Simulation summary

When $\mathrm{Rh_{Co}}$ in CaCoSi (P4/nmm, no. 129) (1 in 8) is calculated with WC (remark: doubtful: it includes the strain energy of another functional's geometry), the ΔE$_{sub}$ is -0.81 eV.
We ran SevenNet-l3i5 (machine-learned potential) on $\mathrm{Fe_{Ir}}$ in IrPt$_2$ (P-3m1, no. 164) (1 in 9) and found that its ΔE$_{sub}$ is 0.29 eV.
We ran r2SCAN on Co substituting for Pd (site 4 of 4) in Fe2Pd9Bi (P4/mmm) (1 in 18) and found that its ΔE$_{sub}$ is 0.63 eV.
We ran r2SCAN on $\mathrm{Si_{C}}$ in eitelite Na$_2$MgC$_2$O$_6$ (1 in 8) (remark: doubtful) and found that its ΔE$_{sub}$ is -2.35 eV.
When $\mathrm{Ag_{In}}$ (11-fold site) in ZrPtIn$_5$ (P4/mmm, no. 123) (1 in 20) is calculated with r2SCAN, the ΔE$_{sub}$ is -0.32 eV.
We ran PBEsol on Fe substituting for Rh in NbRhNi4 (F-43m) (1 in 4) and found that its ΔE$_{sub}$ is 0.73 eV.
We ran HSE06 on $\mathrm{Mn_{Pd}}$ in HfPdCuIn (F-43m, no. 216) (1 in 8) (remark: doubtful) and found that its ΔE$_{sub}$ is 2.34 eV.
When $\mathrm{Li_{Al}}$ (6-fold site) in Cu$_2$Al$_3$ (P-3m1, no. 164) (1 in 18) is calculated with LDA (remark: doubtful: it includes the strain energy of another functional's geometry), the ΔE$_{sub}$ is -0.72 eV.